When the (101) face of Fe₅B₃ (I4/mcm) is calculated with r²SCAN, the E_surf is 2.80 J/m^2. We ran r2SCAN+U+rVV10 on CoSbF6 (R3) and found that its formation energy per atom is -2.37 eV/atom. We ran r²SCAN on SrZrO3 (Pnma) and found that its shear modulus of elasticity is 90 GPa and its elastic modulus (E) is 227 GPa. Experimentally, it has a Young's modulus of 170 GPa (perovskite). When Ru₂Hg₂O₇ (Fd3̄m) is calculated with r2SCAN+rVV10, the K0 is 188 GPa.